First-principles data

Formula & Case & Functional & Remark & E_a(molecular desorption, 250 °C) in the Arrhenius rate law [eV] & Decadic logarithm of the molecular desorption rate constant in s⁻¹ at 150 °C & Decadic logarithm of the molecular desorption rate constant in s⁻¹ at 250 °C & Decadic logarithm of the molecular desorption rate constant in s⁻¹ at 350 °C & Decadic logarithm of the molecular desorption rate constant in s⁻¹ at 450 °C \\
\hline
methylated amorphous SiO₂ with 2.8 Si-CH₃/nm² and 1.4 OH/nm² (model of SiOCH) & bis(1-dimethylamino-2-propoxo)nickel adsorbed, lateral cell area: 1.45 nm² & transition-state theory on rev-vdW-DF2//r2SCAN+rVV10 & not checked against measurements; one patch of a glass that a learned potential made; the slab may have a lower form & 1.12 & 5.5 & 8.0 & 9.7 & 11.0 \\